Task: estimate the SCAN result for TiIn3 in No. 139 (remark: doubtful: it includes the strain energy of another functional's geometry).
Answer: formation energy -0.18 eV/atom